DFT results

Compound	Space group	Functional	Remark	Result
triclinic Na₂Ni(SeO₄)₂	#2	HSE06	-	calculated min. direct gap 4.86 eV
orthorhombic Na₂NpCl₅	#63	HSE06	-	calculated min. direct gap 3.77 eV
monoclinic Mg₂VNi₃Bi₃	#9	HSE06	-	calculated min. direct gap 0.26 eV; calculated electronic band gap Eg with SOC included 0.12 eV
tetragonal AmMg₂H₆	#123	HSE06	-	calculated min. direct gap 0.20 eV
orthorhombic Sr₁₁P₁₀	#71	r2SCAN+rVV10	-	calculated min. direct gap 0.87 eV
CuInTiSe2S	Cmcm	HSE06	-	calculated min. direct gap 0.16 eV; calculated electronic band gap Eg with SOC included 0.15 eV; calculated smallest direct gap including spin–orbit coupling (SOC) 0.15 eV
Ba2LaPaO6	P21/c	HSE06	-	calculated min. direct gap 5.46 eV; calculated electronic band gap Eg with SOC included 4.92 eV; calculated smallest direct gap including spin–orbit coupling (SOC) 5.07 eV
trigonal CsPtIO₆	#149	r2SCAN	-	calculated min. direct gap 2.55 eV; calculated electronic band gap Eg with SOC included 2.34 eV
rhombohedral Ba₂Ti₇O₁₆	#148	HSE06	-	calculated min. direct gap 4.08 eV; calculated electronic band gap Eg with SOC included 4.00 eV
tetragonal Sr₅Bi₃F	#140	HSE06	-	calculated min. direct gap 0.52 eV; calculated electronic band gap Eg with SOC included 0.00 eV
triclinic MgFe₂(PO₄)₂	#1	r2SCAN+U	-	calculated min. direct gap 2.68 eV
orthorhombic Nd₃MoO₇	#19	HSE06	4f levels left out	calculated min. direct gap 2.15 eV